a slab model of the tetragonal ZrO2 (101) surface (P42/nmc, free-standing, 6 cation layers) (indexed on a 3.6 × 3.6 × 5.2 Å cell, with 2 H2O taken up on each face, doped with 1 Sr for Zr and 1 O vacancy per 45 Å² cell, dopants in the outermost cation layer) was studied in r²SCAN on r²SCAN+rVV10 geometries (remark: not checked against measurements), where its solution energy (taking up rock-salt SrO and giving off monoclinic ZrO2) equals -1.372 eV per Sr. a free-standing (101) film of 6 cation layers cut from tetragonal (P42/nmc) Hf0.5Zr0.5O2 (indexed on a 3.6 × 3.6 × 5.2 Å cell, Hf and Zr in alternate planes, with 2 H2O taken up on each face, doped with 1 Sr for Hf and 1 O vacancy per 45 Å² cell, dopants in the outermost cation layer at the face with the higher vacuum level before doping) was studied in r²SCAN on r²SCAN+rVV10 geometries (remark: not checked against measurements), where its solution energy (taking up rock-salt SrO and giving off monoclinic HfO2) equals -1.505 eV per Sr.